Relaxed structures from a DFT study of these cases:
- an O vacancy with added H near the interface of orthorhombic Hf0.5Zr0.5O2(100) on amorphous SiO2
- an O vacancy near the interface of orthorhombic Hf0.5Zr0.5O2(100) on amorphous SiO2

They can include metastable forms and reference structures, such as a clean host or a free molecule. Learned potentials proposed many of the starting structures, and made any amorphous part.

A periodic cell (HHf25O173Si37Zr25, charge -1), relaxed in HSE06:
261
Lattice="11.3069 0 0 0.0483 11.343 0 0 0 25.8547" pbc="T T T"
O 9.693 7.963 0.027
O 11.204 10.23 0.047
O 6.741 1.045 0.188
O 2.893 5.982 0.161
O 4.963 7.623 0.242
O 9.312 1.867 0.288
O 0.36 6.769 0.323
O 7.273 8.835 0.263
O 4.901 4.12 0.416
O 2.451 10.907 0.389
Zr 2.407 1.813 0.98
Zr 9.118 4.109 0.974
Hf 1.103 4.966 0.995
Hf 3.56 9.285 1.092
Zr 11.292 8.577 1.218
Zr 4.646 5.822 1.323
Zr 6.827 10.673 1.308
Hf 5.905 2.768 1.384
Hf 8.224 7.377 1.413
Hf 10.456 0.586 1.452
O 4.235 1.602 1.8
O 8.782 10.738 1.766
O 10.912 3.685 1.854
O 6.595 6.179 1.872
O 1.859 8.443 1.893
O 7.681 3.306 2.444
O 5.306 10.074 2.422
O 0.923 1.072 2.466
O 2.009 3.38 2.457
O 8.889 5.591 2.585
O 9.897 7.915 2.569
O 3.176 5.569 2.653
O 4.153 7.898 2.666
O 11.023 10.213 2.683
O 6.466 1.001 2.76
O 0.696 6.135 2.931
O 5.279 4.043 3.003
O 7.474 8.683 2.957
O 3.005 10.729 3.043
O 9.781 1.603 3.115
Zr 0.248 2.818 3.644
Zr 2.419 7.325 3.64
Zr 4.591 0.491 3.65
Zr 7.057 5.097 3.663
Zr 9.258 9.686 3.736
Hf 3.413 4.063 4.029
Hf 10.306 6.284 4.03
Hf 5.648 8.583 3.989
Hf 1.241 10.864 3.999
Hf 7.939 1.785 4.053
O 3.507 1.976 4.48
O 10.342 4.217 4.521
O 5.838 6.527 4.465
O 1.244 8.791 4.51
O 8.084 11.079 4.569
O 0.504 1.26 5.044
O 5.054 10.327 5.048
O 7.287 3.539 5.066
O 2.744 5.804 5.113
O 9.568 8.075 5.051
O 1.678 3.531 5.239
O 8.48 5.79 5.199
O 3.941 8.059 5.247
O 10.669 10.372 5.238
O 6.177 1.274 5.348
O 4.659 4.243 5.71
O 0.167 6.504 5.718
O 6.964 8.816 5.686
O 2.46 11.088 5.721
O 9.16 1.994 5.768
Zr 2.313 1.786 6.313
Zr 9.111 4.054 6.3
Zr 4.564 6.33 6.29
Zr 11.338 8.645 6.309
Zr 6.851 10.879 6.343
Hf 8.126 7.384 6.572
Hf 3.594 9.65 6.612
Hf 10.355 0.578 6.657
Hf 5.836 2.869 6.676
Hf 1.356 5.129 6.658
O 6.422 6.138 7.053
O 1.925 8.476 7.099
O 4.125 1.736 7.231
O 10.942 3.967 7.166
O 8.658 10.809 7.273
O 0.801 1.181 7.618
O 9.847 7.97 7.649
O 7.624 3.439 7.727
O 3.143 5.649 7.679
O 5.321 10.223 7.657
O 11.153 10.218 7.704
O 8.792 5.666 7.816
O 4.281 7.965 7.848
O 6.516 1.201 7.945
O 1.984 3.398 7.944
O 0.756 6.257 8.332
O 7.414 8.309 8.296
O 9.741 1.766 8.428
O 5.25 3.969 8.424
O 3.024 10.796 8.376
Zr 0.172 2.89 8.949
Zr 6.937 5.266 8.89
Zr 2.505 7.419 8.864
Zr 4.803 0.544 9.008
Zr 8.769 9.696 9.075
Hf 1.159 10.825 9.12
Hf 10.212 6.449 9.154
Hf 7.905 2.001 9.311
Hf 3.437 3.999 9.344
Hf 5.685 8.785 9.281
O 1.212 8.778 9.619
O 5.708 6.625 9.676
O 10.326 4.369 9.822
H 8.334 0.112 9.987
O 3.559 1.939 9.999
O 0.56 1.224 10.136
O 2.746 5.796 10.236
O 9.635 8.125 10.246
O 10.618 10.383 10.319
O 7.295 3.728 10.404
O 8.428 5.974 10.38
O 3.867 8.158 10.497
O 4.881 10.417 10.495
O 6.227 1.442 10.611
O 1.611 3.527 10.624
O 7.244 9.05 10.821
O 0.051 6.572 10.987
O 9.159 2.234 11.099
O 4.671 4.299 11.055
O 2.165 10.867 11.128
Zr 4.478 6.406 11.408
Zr 0.15 8.702 11.403
Zr 2.186 1.548 11.493
Zr 9.061 4.288 11.464
Hf 10.094 0.472 11.626
Zr 6.687 10.977 11.658
Hf 1.254 5.282 11.828
Hf 8.304 7.568 11.81
Hf 5.917 3.068 12.115
O 6.425 6.44 12.11
O 1.845 8.306 12.249
Hf 3.406 9.56 12.191
O 8.475 11.183 12.408
O 10.875 4.015 12.513
O 0.314 1.522 12.646
O 3.023 5.853 12.807
O 3.485 1.024 12.944
O 9.939 8.203 12.883
O 10.968 10.377 12.929
O 8.812 5.832 12.976
O 6.078 1.3 13.132
O 4.644 7.789 13.108
O 5.192 10.418 13.129
O 7.448 3.862 13.23
O 1.913 3.34 13.279
Si 0.31 2.921 13.424
O 7.302 8.386 13.44
Si 6.137 7.319 13.503
O 4.557 3.464 13.591
O 0.821 5.899 13.749
Si 4.788 0.532 13.784
Si 10.37 9.314 14
Si 7.825 5.213 14.122
O 2.756 9.926 14.104
Si 2.297 6.186 14.286
Si 3.181 3.577 14.38
O 6.526 6.125 14.575
O 0.346 8.795 14.81
O 11.059 2.731 14.882
O 2.568 7.508 15.145
Si 1.931 9.005 15.11
O 9.233 9.617 15.12
O 2.915 4.961 15.16
O 4.752 0.72 15.411
O 2.868 2.424 15.482
O 8.684 5.031 15.48
O 0.369 0.334 15.987
Si 11.071 1.804 16.2
Si 4.101 1.879 16.363
O 5.068 3.186 16.547
O 9.545 7.375 16.457
O 9.516 1.618 16.604
Si 9.258 8.967 16.617
O 1.851 9.614 16.64
Si 9.409 5.792 16.72
O 10.796 5.026 17.058
Si 0.6 10.514 17.123
O 0.545 2.654 17.331
O 7.498 3.094 17.347
O 7.839 9.171 17.437
O 10.507 9.695 17.372
Si 6.037 3.604 17.765
O 3.668 1.441 17.871
Si 8.706 2.192 17.871
Si 11.085 3.833 18.128
O 8.626 5.592 18.105
O 6.093 5.179 18.163
O 0.913 11.315 18.502
O 8.099 0.961 18.704
O 9.739 3.119 18.718
Si 7.111 8.933 18.896
Si 7.339 5.829 19.011
O 5.553 2.769 19.059
O 5.494 9.067 19.187
Si 4.245 1.867 19.341
O 0.667 4.349 19.344
O 7.337 7.399 19.304
O 1.31 6.899 19.702
O 7.814 9.975 19.912
Si 8.48 0.073 19.993
Si 0.35 10.941 19.969
O 4.69 0.54 20.12
O 0.582 9.365 20.074
O 10.102 11.245 20.069
O 3.297 2.667 20.401
O 7.461 5.076 20.427
Si 1.177 5.439 20.387
O 3.11 8.72 20.422
Si 1.573 8.232 20.585
Si 4.717 8.799 20.61
O 2.64 5.088 20.937
O 1.004 0.416 21.153
O 8.036 0.88 21.294
O 5.084 4.347 21.255
O 5.221 7.457 21.365
Si 3.569 3.896 21.458
Si 4.692 0.175 21.702
Si 6.594 4.619 21.708
O 0.197 5.532 21.674
O 5.085 9.954 21.687
O 1.077 7.944 22.103
O 7.255 3.26 22.254
O 3.274 0.42 22.375
Si 7.26 1.665 22.436
O 5.76 1.076 22.508
Si 1.7 0.636 22.582
O 6.523 5.777 22.839
Si 0.47 6.625 22.848
Si 5.484 7.023 22.908
O 3.35 3.649 23.046
O 1.388 2.11 23.17
O 4.111 6.667 23.658
O 10.421 6.756 23.705
O 1.249 10.901 23.691
O 8.072 1.396 23.807
O 6.178 8.222 23.766
O 1.643 6.218 23.857
Si 2.492 2.83 24.162
Si 2.854 6.932 24.683
O 3.295 1.714 24.985
O 2.696 8.459 25.175
Si 7.925 1.89 25.314
Si 10.206 6.425 25.298
Si 5.887 8.662 25.278
Si 1.145 11.075 25.282
O 1.864 3.56 25.518
O 10.694 4.787 25.559
O 7.442 3.39 25.669
O 5.216 10.084 25.664
O 0.588 1.194 25.798
O 8.654 5.878 25.833

A periodic cell (Hf25O173Si37Zr25, charge +2), relaxed in r2SCAN:
260
Lattice="11.3069 0 0 0.0483 11.343 0 0 0 25.8547" pbc="T T T"
O 11.183 10.256 0.025
O 2.858 5.99 0.147
O 6.729 1.03 0.153
O 4.934 7.631 0.204
O 9.3 1.845 0.297
O 0.324 6.742 0.312
O 7.253 8.807 0.254
O 4.852 4.063 0.427
O 2.441 10.898 0.38
Zr 2.434 1.811 0.936
Zr 9.119 4.081 0.929
Hf 1.079 4.933 0.917
Hf 3.542 9.26 1.03
Zr 11.289 8.578 1.159
Zr 4.635 5.82 1.254
Zr 6.83 10.661 1.268
Hf 10.469 0.574 1.43
Hf 5.918 2.733 1.357
Hf 8.226 7.359 1.38
O 4.259 1.544 1.793
O 10.921 3.645 1.828
O 6.588 6.142 1.845
O 8.799 10.693 1.752
O 1.853 8.411 1.883
O 7.699 3.281 2.436
O 5.334 10.062 2.437
O 0.941 1.046 2.472
O 2.037 3.369 2.451
O 9.916 7.885 2.54
O 8.903 5.563 2.564
O 4.171 7.884 2.631
O 6.514 0.978 2.736
O 3.247 5.547 2.669
O 11.042 10.192 2.685
O 0.72 6.075 2.929
O 5.301 3.937 3.043
O 7.485 8.621 2.97
O 9.793 1.571 3.125
O 3.016 10.682 3.07
Zr 4.615 0.479 3.612
Zr 0.277 2.794 3.61
Zr 7.055 5.061 3.62
Zr 2.432 7.291 3.584
Zr 9.266 9.648 3.697
Hf 7.956 1.78 4.01
Hf 3.428 4.021 4.003
Hf 10.317 6.249 3.978
Hf 5.641 8.559 3.953
Hf 1.255 10.845 3.979
O 3.472 1.918 4.487
O 10.342 4.18 4.521
O 5.825 6.495 4.467
O 1.232 8.744 4.494
O 8.102 11.063 4.572
O 9.579 8.025 5.03
O 0.499 1.228 5.065
O 7.302 3.508 5.081
O 2.747 5.769 5.12
O 5.056 10.311 5.087
O 1.682 3.497 5.25
O 8.469 5.757 5.168
O 3.929 8.053 5.24
O 6.14 1.271 5.285
O 10.673 10.329 5.273
O 4.646 4.189 5.734
O 0.173 6.448 5.726
O 6.961 8.786 5.665
O 9.148 1.948 5.803
O 2.436 11.011 5.768
Zr 4.56 6.298 6.244
Zr 0.096 8.574 6.229
Zr 2.331 1.737 6.299
Zr 9.126 4.035 6.259
Zr 6.848 10.887 6.255
Hf 8.097 7.336 6.497
Hf 10.358 0.551 6.625
Hf 1.383 5.071 6.636
Hf 3.659 9.639 6.62
Hf 5.851 2.831 6.65
O 6.421 6.101 7.064
O 1.95 8.491 7.121
O 10.957 3.902 7.197
O 4.153 1.649 7.251
O 8.617 10.775 7.321
O 0.807 1.081 7.641
O 9.876 7.891 7.606
O 3.16 5.606 7.708
O 7.632 3.425 7.753
O 8.803 5.628 7.791
O 4.313 7.933 7.829
O 11.049 10.126 7.794
O 5.463 10.185 7.761
O 6.558 1.167 7.878
O 2.018 3.324 7.969
O 7.482 8.319 8.246
O 0.781 6.213 8.332
O 3.08 10.746 8.425
O 9.74 1.624 8.485
O 5.261 3.908 8.46
Zr 9.188 9.467 8.797
Zr 6.936 5.215 8.873
Zr 2.512 7.399 8.856
Zr 4.861 0.531 9.02
Zr 0.187 2.818 8.956
Hf 10.26 6.285 9.123
Hf 1.204 10.79 9.118
Hf 7.927 2.028 9.295
Hf 3.447 3.999 9.35
Hf 5.688 8.66 9.264
O 1.176 8.763 9.631
O 5.71 6.605 9.681
O 10.29 4.288 9.814
O 3.709 1.925 10.07
O 0.58 1.157 10.171
O 9.725 7.995 10.171
O 6.66 0.832 10.319
O 2.732 5.779 10.27
O 10.481 10.385 10.307
O 8.403 5.909 10.36
O 7.231 3.629 10.514
O 3.846 8.139 10.451
O 7.455 9.225 10.527
O 5.04 10.291 10.507
O 1.633 3.483 10.632
O 0.056 6.494 11.007
O 9.224 2.188 11.09
O 4.654 4.339 11.123
O 2.209 10.85 11.122
Zr 4.417 6.432 11.444
Zr 0.167 8.637 11.424
Zr 2.227 1.558 11.506
Zr 9.06 4.252 11.497
Hf 10.22 0.485 11.689
Hf 8.314 7.588 11.655
Hf 1.284 5.26 11.884
Zr 6.735 10.729 11.886
O 6.418 6.575 12.092
O 1.872 8.247 12.237
Hf 3.375 9.571 12.274
Hf 5.874 3.291 12.353
O 8.533 11.244 12.366
O 10.882 4.004 12.511
O 0.397 1.53 12.704
O 9.839 8.266 12.814
O 6.003 1.377 12.948
O 3.044 5.87 12.895
O 8.841 5.929 12.92
O 11.011 10.355 12.945
O 3.432 1.111 13.022
O 4.609 7.902 13.099
O 7.165 8.749 13.06
O 1.911 3.417 13.335
O 5.128 10.487 13.27
O 7.396 4.058 13.385
Si 6.148 7.553 13.42
Si 0.323 2.941 13.466
Si 4.771 0.653 13.806
O 4.531 3.581 13.759
O 0.793 5.957 13.75
Si 10.321 9.309 14.001
O 2.628 9.965 14.086
Si 7.904 5.439 14.17
Si 2.252 6.231 14.351
Si 3.111 3.638 14.515
O 6.717 6.533 14.566
O 0.285 8.722 14.781
O 11.01 2.787 14.892
Si 1.849 9.029 15.134
O 9.157 9.597 15.088
O 2.563 7.571 15.156
O 2.805 5.016 15.274
O 4.835 0.883 15.408
O 8.733 5.172 15.506
O 2.837 2.439 15.555
O 0.348 0.38 15.946
Si 11.037 1.84 16.208
Si 4.115 1.959 16.43
O 9.585 7.451 16.524
O 9.482 1.65 16.588
O 5.014 3.312 16.606
Si 9.208 9.026 16.641
O 1.769 9.645 16.64
Si 9.456 5.871 16.799
O 10.833 5.074 17.085
Si 0.552 10.593 17.127
O 0.538 2.678 17.321
O 7.484 3.169 17.311
O 10.435 9.818 17.349
O 7.778 9.205 17.424
Si 6.043 3.685 17.806
O 3.716 1.448 17.909
Si 8.676 2.245 17.858
Si 11.093 3.854 18.144
O 6.115 5.255 18.211
O 8.655 5.636 18.159
O 0.841 0.043 18.493
O 8.053 1.008 18.668
O 9.726 3.154 18.705
Si 7.076 8.972 18.909
O 5.594 2.808 19.084
Si 7.367 5.885 19.072
O 5.457 9.072 19.174
Si 4.296 1.891 19.383
O 0.702 4.33 19.351
O 7.37 7.458 19.352
O 1.289 6.913 19.684
O 7.77 10.038 19.9
Si 8.448 0.13 19.963
O 0.548 9.391 20.029
Si 0.319 10.974 19.955
O 10.073 11.293 20.038
O 4.764 0.567 20.151
O 3.319 2.686 20.417
Si 1.179 5.452 20.378
O 3.075 8.755 20.417
O 7.497 5.106 20.473
Si 1.538 8.258 20.56
Si 4.684 8.803 20.6
O 2.639 5.125 20.958
O 0.995 0.433 21.137
O 5.095 4.401 21.227
O 8.013 0.958 21.253
O 5.184 7.443 21.335
Si 3.586 3.936 21.451
O 0.171 5.536 21.646
Si 4.717 0.167 21.725
Si 6.596 4.642 21.731
O 5.078 9.938 21.693
O 1.043 7.964 22.086
O 7.216 3.28 22.314
O 3.282 0.425 22.365
Si 7.253 1.681 22.44
Si 1.708 0.645 22.552
O 5.774 1.046 22.574
Si 0.434 6.635 22.809
O 6.501 5.794 22.87
Si 5.454 7.033 22.88
O 3.397 3.679 23.049
O 1.412 2.121 23.153
O 4.075 6.687 23.642
O 10.383 6.759 23.673
O 6.153 8.242 23.73
O 1.248 10.911 23.669
O 8.116 1.388 23.786
O 1.591 6.21 23.845
Si 2.527 2.835 24.124
Si 2.808 6.929 24.645
O 3.325 1.714 24.967
O 2.632 8.456 25.168
Si 5.876 8.665 25.24
Si 7.928 1.87 25.284
Si 10.179 6.415 25.252
Si 1.14 11.085 25.252
O 1.88 3.558 25.486
O 10.68 4.758 25.507
O 7.429 3.37 25.656
O 5.201 10.084 25.653
O 0.596 1.207 25.794
O 8.637 5.864 25.806
O 9.673 7.962 25.848

A periodic cell (Hf25O174Si37Zr25), relaxed in r2SCAN:
261
Lattice="11.3069 0 0 0.0483 11.343 0 0 0 25.8547" pbc="T T T"
O 11.193 10.275 0.023
O 6.738 1.069 0.15
O 2.881 6.009 0.155
O 4.951 7.652 0.217
O 7.27 8.841 0.241
O 9.313 1.885 0.274
O 0.349 6.782 0.306
O 4.882 4.115 0.393
O 2.452 10.921 0.362
Zr 2.429 1.846 0.944
Zr 9.12 4.124 0.936
Hf 1.099 4.975 0.935
Hf 3.563 9.302 1.049
Zr 11.303 8.61 1.179
Zr 4.653 5.841 1.287
Zr 6.843 10.695 1.264
Hf 10.474 0.615 1.428
Hf 5.919 2.78 1.351
Hf 8.239 7.402 1.389
O 8.808 10.741 1.728
O 4.261 1.594 1.765
O 10.925 3.686 1.814
O 6.606 6.197 1.844
O 1.871 8.445 1.868
O 7.699 3.322 2.42
O 2.038 3.417 2.43
O 5.328 10.088 2.394
O 0.949 1.093 2.451
O 9.922 7.93 2.549
O 8.908 5.612 2.571
O 4.171 7.92 2.647
O 6.494 1.026 2.736
O 3.221 5.59 2.659
O 11.049 10.239 2.677
O 0.712 6.125 2.923
O 5.3 4.03 2.995
O 7.494 8.679 2.953
O 3.021 10.726 3.017
O 9.797 1.621 3.101
Zr 4.607 0.512 3.612
Zr 0.274 2.859 3.61
Zr 7.072 5.12 3.643
Zr 2.434 7.334 3.612
Zr 9.281 9.702 3.714
Hf 7.959 1.819 4.012
Hf 3.441 4.084 4.015
Hf 10.319 6.305 4.005
Hf 5.66 8.596 3.952
Hf 1.268 10.89 3.975
O 3.503 1.992 4.445
O 10.341 4.244 4.503
O 5.832 6.535 4.455
O 1.252 8.799 4.487
O 8.101 11.105 4.514
O 0.519 1.29 5.026
O 9.583 8.098 5.048
O 5.077 10.344 5.024
O 7.307 3.563 5.055
O 2.765 5.821 5.121
O 1.69 3.563 5.226
O 8.482 5.836 5.21
O 6.193 1.302 5.329
O 3.954 8.09 5.253
O 10.726 10.39 5.265
O 4.696 4.257 5.71
O 0.197 6.526 5.709
O 6.974 8.816 5.663
O 2.486 11.087 5.709
O 9.178 2.021 5.752
Zr 2.321 1.809 6.284
Zr 9.121 4.09 6.295
Zr 4.588 6.354 6.279
Zr 0.089 8.638 6.266
Zr 6.867 10.897 6.284
Hf 10.38 0.641 6.607
Hf 8.137 7.434 6.584
Hf 3.666 9.687 6.608
Hf 5.873 2.886 6.66
Hf 1.379 5.142 6.655
O 6.445 6.235 7.097
O 1.943 8.562 7.119
O 4.153 1.743 7.178
O 10.965 3.98 7.157
O 8.695 10.84 7.163
O 0.84 1.137 7.599
O 9.905 7.964 7.637
O 7.639 3.442 7.72
O 3.162 5.664 7.696
O 5.419 10.243 7.658
O 8.796 5.699 7.838
O 11.052 10.227 7.824
O 2.008 3.402 7.937
O 4.295 7.99 7.858
O 6.545 1.169 7.978
O 0.767 6.275 8.339
O 7.527 8.571 8.319
O 9.779 1.761 8.421
O 5.252 3.96 8.42
O 3.077 10.824 8.371
Zr 6.956 5.234 8.913
Zr 2.521 7.447 8.88
Zr 9.23 9.753 8.886
Zr 4.761 0.653 8.966
Zr 0.19 2.899 8.954
Hf 1.231 10.842 9.144
Hf 10.224 6.44 9.178
Hf 3.437 4.057 9.35
Hf 5.716 8.721 9.288
Hf 7.946 1.944 9.353
O 1.22 8.783 9.643
O 5.707 6.623 9.678
O 10.319 4.373 9.816
O 3.539 1.983 9.985
O 8.294 11.292 9.965
O 0.641 1.228 10.115
O 9.621 8.174 10.232
O 2.739 5.842 10.261
O 5.166 10.477 10.261
O 7.313 3.721 10.417
O 8.424 5.999 10.4
O 10.726 10.4 10.364
O 3.906 8.223 10.541
O 6.2 1.474 10.636
O 1.613 3.563 10.631
O 7.039 8.968 10.937
O 11.325 6.567 11.017
O 9.179 2.226 11.146
O 4.672 4.314 11.053
O 2.272 10.852 11.123
Zr 0.157 8.689 11.45
Zr 2.194 1.571 11.52
Zr 9.057 4.303 11.499
Zr 4.47 6.424 11.453
Hf 10.019 0.435 11.672
Zr 6.763 10.98 11.687
Hf 8.258 7.583 11.836
Hf 1.247 5.288 11.857
Hf 5.921 3.066 12.118
O 6.405 6.406 12.155
O 1.855 8.246 12.287
Hf 3.379 9.531 12.308
O 10.882 4.014 12.518
O 0.287 1.502 12.62
O 8.491 11.13 12.596
O 3.023 5.829 12.844
O 9.91 8.213 12.885
O 3.495 1.005 12.967
O 8.799 5.836 12.999
O 11.003 10.357 12.95
O 6.109 1.289 13.149
O 5.192 10.406 13.1
O 7.466 3.837 13.237
O 4.635 7.774 13.184
O 1.911 3.297 13.273
Si 0.296 2.895 13.419
O 7.311 8.324 13.528
O 4.55 3.441 13.586
Si 6.127 7.274 13.57
Si 4.815 0.522 13.791
O 0.81 5.876 13.782
Si 10.357 9.307 14.023
Si 7.83 5.182 14.152
O 2.722 9.886 14.17
Si 2.289 6.143 14.332
Si 3.177 3.527 14.392
O 6.508 6.058 14.62
O 0.326 8.738 14.821
O 11.055 2.708 14.878
O 9.224 9.625 15.133
O 2.899 4.903 15.186
O 2.557 7.463 15.197
Si 1.897 8.949 15.178
O 4.773 0.682 15.417
O 2.868 2.36 15.478
O 8.71 4.996 15.49
O 0.378 0.298 15.968
Si 11.08 1.773 16.195
Si 4.109 1.84 16.373
O 9.539 7.365 16.445
O 5.062 3.163 16.539
O 9.525 1.579 16.593
Si 9.235 8.956 16.626
Si 9.428 5.779 16.727
O 1.813 9.564 16.696
O 10.823 5.016 17.051
Si 0.572 10.504 17.142
O 0.562 2.631 17.316
O 7.508 3.081 17.312
O 7.809 9.154 17.425
O 10.475 9.692 17.392
Si 6.049 3.587 17.75
O 3.681 1.403 17.88
Si 8.708 2.171 17.851
Si 11.099 3.812 18.117
O 6.108 5.163 18.149
O 8.649 5.58 18.113
O 0.883 11.338 18.497
O 8.083 0.939 18.673
O 9.746 3.096 18.699
Si 7.095 8.919 18.893
O 5.576 2.748 19.048
Si 7.35 5.813 19.007
O 5.48 9.064 19.175
Si 4.266 1.85 19.345
O 0.681 4.327 19.335
O 7.327 7.385 19.301
O 1.291 6.904 19.68
O 7.809 9.958 19.906
Si 8.458 0.065 19.975
Si 0.33 10.954 19.968
O 4.725 0.534 20.136
O 0.567 9.377 20.068
O 10.083 11.256 20.084
O 3.306 2.663 20.388
O 7.487 5.059 20.423
Si 1.175 5.439 20.365
O 3.099 8.734 20.402
Si 1.564 8.239 20.565
Si 4.706 8.794 20.6
O 2.643 5.104 20.919
O 1.006 0.445 21.128
O 5.092 4.37 21.196
O 7.988 0.886 21.259
O 5.206 7.439 21.34
Si 3.582 3.912 21.424
Si 4.702 0.16 21.717
Si 6.595 4.616 21.693
O 0.192 5.527 21.654
O 5.085 9.933 21.695
O 1.092 7.942 22.092
O 7.226 3.255 22.265
O 3.274 0.414 22.367
Si 7.247 1.659 22.43
Si 1.703 0.656 22.554
O 5.756 1.053 22.555
O 6.513 5.769 22.832
Si 0.467 6.623 22.823
Si 5.476 7.017 22.885
O 3.392 3.675 23.022
O 1.409 2.139 23.139
O 4.099 6.673 23.644
O 10.413 6.78 23.673
O 6.181 8.218 23.738
O 1.233 10.927 23.664
O 8.105 1.395 23.781
O 1.625 6.202 23.852
Si 2.521 2.854 24.122
Si 2.836 6.942 24.657
O 3.319 1.733 24.953
O 2.667 8.474 25.148
Si 5.888 8.678 25.242
Si 7.935 1.906 25.278
Si 10.2 6.449 25.261
Si 1.145 11.106 25.252
O 1.882 3.59 25.475
O 10.694 4.799 25.51
O 7.444 3.409 25.631
O 5.216 10.106 25.62
O 0.6 1.232 25.775
O 8.649 5.904 25.805
O 9.693 7.994 25.849
